crystal  space group  system  observed  method  remark  result
triclinic Fe₈Pt₆CoPd  P1̄  under 20 GPa pressure  -  PBEsol  -  density of states within about 0.4 eV of the Fermi energy 0.931 states/eV per atom; DOS spin polarization near EF -4.69 %; highest spin moment of any atom 2.734 μ_B
tetragonal ordered In₂.₅Ga₀.₅Te₄  I4̄  under 1 GPa pressure  -  r²SCAN  -  density of states within about 0.4 eV of the Fermi energy 0.267 states/eV per atom
orthorhombic HfZrTi₂Nb₄Ge₄  Amm2  -  -  r²SCAN  -  density of states within about 0.4 eV of the Fermi energy 0.528 states/eV per atom
monoclinic Mn₂Pd₃Ag₄Au₂  C2/m  NSP calculation  -  PBEsol  -  density of states within about 0.4 eV of the Fermi energy 1.496 states/eV per atom; ΔE vs. FM start 1890 meV per Mn atom
cubic CuCr₂Te₄  Fd3̄m  collinear uudd ordering  CuCr2Te4 (spinel, Fd-3m): ordered moment 1.982 μB (for Cr, 298 K, B site)  LDA (VWN)  -  density of states within about 0.4 eV of the Fermi energy 0.461 states/eV per atom; highest spin moment of any atom 2.739 μ_B; magnetic energy difference ΔE vs. the FM-start calculation 87.81 meV per Cr atom
PuIn2  Cmmm  +0.75% biaxial strain in the (100) plane  -  HSE06  not the ground state  density of states within about 0.4 eV of the Fermi energy 0.417 states/eV per atom
tetragonal CaMnRuSi₂  I4̄m2  UUD spin structure  -  HISS  -  density of states within about 0.4 eV of the Fermi energy 0.311 states/eV per atom; DOS spin polarization near EF 0.10 %; highest spin moment of any atom 3.803 μ_B
tetragonal CaCu₄Sb₂  P4₂/mnm  -  -  rev-vdW-DF2  -  density of states within about 0.4 eV of the Fermi energy 0.280 states/eV per atom
monoclinic SrSb₂  P2₁/m  -  -  HSE06  -  density of states within about 0.4 eV of the Fermi energy 0.153 states/eV per atom
orthorhombic FePbGe  Pbcm  -  -  MS-PBEl  -  density of states within about 0.4 eV of the Fermi energy 0.608 states/eV per atom; DOS spin polarization near EF -16.74 %; highest spin moment of any atom 2.437 μ_B
Zr3As4  I-43d  -0.8% uniaxial strain along [001]  -  HSE06  -  density of states within about 0.4 eV of the Fermi energy 0.142 states/eV per atom
monoclinic Al₂W₂O₇  C2/m  in the Al₂Hf₂O₇ lattice  -  r²SCAN  -  density of states within about 0.4 eV of the Fermi energy 0.492 states/eV per atom
orthorhombic Ag₃Cu₃Pt  Cmcm  +1% biaxial strain parallel to (100), zero out-of-plane strain  -  optPBE-vdW  -  density of states within about 0.4 eV of the Fermi energy 0.314 states/eV per atom; energy relative to the unstrained structure 2.254 meV per atom; direction-averaged in-plane stress σip (positive for tension) 2.437 GPa
Ti3W3Al2C4  P3m1  -  -  WC  -  density of states within about 0.4 eV of the Fermi energy 0.388 states/eV per atom
trigonal TiWS₂Se₂  P3̄m1  +1% biaxial strain parallel to (0001), zero out-of-plane strain  -  r2SCAN+D3(BJ)  -  density of states within about 0.4 eV of the Fermi energy 0.264 states/eV per atom; energy relative to the unstrained structure 2.905 meV per atom; direction-averaged in-plane stress σip (positive for tension) 2.292 GPa
tetragonal ThMn₂Si₂  I4/mmm  ferromagnetic alignment  ThMn2Si2 (tetragonal, I4/mmm): ordered moment 1.75 μB (for Mn)  PBEsol  -  density of states within about 0.4 eV of the Fermi energy 0.715 states/eV per atom; DOS spin polarization near EF -23.40 %; highest spin moment of any atom 1.651 μ_B